Computed values

Task: estimate the r2SCAN+rVV10//rev-vdW-DF2 result for NH₂(ads) on Ru(0001) at a preadsorbed 1,5-COD coverage of 1.3 nm⁻² (1.59 nm² cell, cod: 1,5-cyclooctadiene) (remark: the same calculation in rev-vdW-DF2 missed its lab check on clean surfaces; the clean surface's cell may differ in width).
Answer: change in adsorption energy from the clean surface (positive if weaker) 0.16 eV